DFT-r2SCAN run on Ca3Al4Si6 (P-3m1) finished: shear modulus G = 44 GPa, Young's modulus (Y) = 107 GPa